Calculated properties

| Crystal | Symmetry | Case | Method | Remark | Result |
|---|---|---|---|---|---|
| pristine (101) facet of anatase TiO2 | - | Cl atom (bonded to Mo, and to Ti of the surface; Cl-Mo 2.43 Å, Cl-surface Ti 2.65 Å) of intact adsorbed MoOCl4, adsorbed at an areal density of 0.86/nm² | HSE06 ΔSCF on r²SCAN+rVV10 geometries | its lab check passed, but had no case like this; partly dissociated, with a bond stretched by over 18%; at best metastable, as a reacted form is lower | core-level Cl 2p3/2 binding energy (from the vacuum level of the adsorbate-free surface, calibrated to one measured line) 204.20 eV |
| otherwise clean GaAs(110) | - | reaction CH3* + H* → CH4(g) (recombinative desorption) at two top atoms that face each other across a trough (Ga-CH3 and As-H), 1.35 nm² cell | transition-state theory on ωB97M-V//r²SCAN+rVV10 | r2SCAN+rVV10 missed its lab check on barriers | log10 of the rate constant of crossing the barrier in s⁻¹ (400 °C) 2.1; log10 of the rate constant of crossing the barrier in s⁻¹ (550 °C) 4.0; log10 of the rate constant of crossing the barrier in s⁻¹ (700 °C) 5.3 |
| 4H-SiC | P6_3mc | complex formed by a C vacancy and a F dopant on a C site (V_C–F_C), kk configuration on C sites, total magnetic moment 1 μ_B for q = +2 and 0 μ_B for q = +1, metastable configuration for q = +1 | r²SCAN | this method missed its lab check | transition level above valence band (+2/+1) 0.97 eV; transition level below conduction band (+2/+1) 1.64 eV |
| perovskite BaTiO3 with 1 Mg for Ti and 1 W for Ti in 8 formula units | - | lowest arrangement found, stress-free, space group Cm, pseudocubic axes a ≤ b ≤ c, single domain at 0 K and fixed strain | PBEsol | the same calculation in r2SCAN+rVV10 missed its lab check; seems to include a switch that may be irreversible; the cell is polar, so this may be a frozen ferroelectric's response | permittivity between fields of ±1 MV/cm (along b) 128; polarization induced by 1 MV/cm (along b, in the stiffer sense) 5.72 μC/cm²; energy density stored at 1 MV/cm (along b, in the stiffer sense) 2.54 J/cm³; polarization induced by 1 MV/cm (along b, in the softer sense) 16.70 μC/cm²; energy density stored at 1 MV/cm (along b, in the softer sense) 6.03 J/cm³ |
| Si | - | substitutional Pd (Pd_Si) | r²SCAN with HSE06 band edges | unreliable, as a larger cell changes the relaxation energy greatly | relaxation energy (electron capture at charge +1) 0.19 eV; mean phonon energy (electron capture at charge +1) 33 meV |
| amorphous Ta3N5 | - | reaction Ta-N + H2 → Ta-H + H-N of one molecule with one Ta-N bond, at one 2.18 Å bond picked as typical, with the attacked Ta bonded to 6 N, and the leaving N to 3 Ta at angles of 92° and 95° to the bond | transition-state theory on r²SCAN+rVV10 | not checked against measurements; a learned potential made the glass; includes the molecule's move from another atom, where it may react more easily; the attacked bond doesn't fully break; no tunnelling or back reaction | log10 of the prefactor in s⁻¹ (including the zero-point term, 25 °C) 14.1; log10 of the prefactor in s⁻¹ (including the zero-point term, 400 °C) 13.5; log10 of the prefactor in s⁻¹ (including the zero-point term, 900 °C) 13.2 |
| Ar at the symmetric Σ17 [001] tilt grain boundary with (530) boundary plane in bcc Mo | - | A = 0.87 nm² per solute | PBEsol | only its sign in r2SCAN was checked against measurements | Rice-Wang change in the work of separation per solute atom (negative if embrittling) (solute at its most stable site on either fracture surface) -6.30 eV |
| bare, distorted (100) surface of cubic TaN | - | B atom (bonded to 3 Cl, and to N of the surface) of intact adsorbed BCl3, adsorbed at an areal density of 0.65/nm² | r²SCAN+rVV10 | the thin slab distorts; the surface is metastable, as it has a lower form; a bond of the surface opens | shortest bond length B-Cl 1.81 Å; longest bond length B-Cl 1.96 Å; bond length B-N (to the surface) 1.48 Å; height above the adsorbate-free surface's top heavy atom 1.7 Å |
| TiSi | Pnma | solute Co atoms, chemical-potential range limited by precipitation of the pure elements or by vacancies forming spontaneously, without other compounds as competing phases | RPBE on r²SCAN geometries | not checked against measurements | equilibrium activation energy of diffusion as an interstitial, from its most stable site (Ti-rich) 3.69 eV; equilibrium activation energy of diffusion as an interstitial, from its most stable site (Si-rich) 2.50 eV |
| amorphous Ga-Zn-O with Ga:Zn = 5:1 | - | Zn atom (bonded to 5 O; to 4 O without the defect; 3.30 Å from the defect) at interstitial H (charge +1; as a hydroxyl; nearest metals Ga at 2.4 Å, Zn at 2.5 Å, Ga at 3.0 Å, Ga at 3.1 Å and Ga at 3.2 Å) | HSE06 on r²SCAN geometries | such values missed their lab check; a learned potential made the glass | quadrupole coupling C_Q of ⁶⁷Zn 22.8 MHz |
| an As vacancy near the interface of HfO2 on GaAs(110) | - | 3.1 Å into the GaAs from interface 1, the upper (110) face of GaAs against HfO2, at a site bonded to 4 Ga | HSE06 | one site in one model; one charge is only metastable; the defect moves or rebonds away from this site; this method missed its lab check | vertical level above valence band of GaAs (charge -1 to -2) 1.62 eV; relaxation energy after the vertical transition (charge -1 to -2) 0.26 eV; vertical level above valence band of GaAs (charge -2 to -1) 1.11 eV; relaxation energy after the vertical transition (charge -2 to -1) 0.26 eV; mass-weighted displacement ΔQ between the charge states (-1/-2) 3.3 amu^½ Å |
| AlN | - | complex formed by an Al vacancy and a Zr dopant on an Al site (V_Al–Zr_Al), charge 0, spin 1, about Cs symmetry, nucleus: N with 2 Al at 1.81 Å and 1 Zr at 1.95 Å, 3.31 Å from the atom with the most spin | HSE06 | - | isotropic ¹⁴N hyperfine coupling a 2.47 MHz; axial ¹⁴N hyperfine coupling b (A∥ = a + 2b) 0.96 MHz; quadrupole coupling eQVzz/h of ¹⁴N -1.30 MHz; field-gradient asymmetry η 0.35; net spin on the atom (in its Voronoi cell) 0.041 electrons; net s spin on the atom (in its PAW sphere) 0.002 electrons |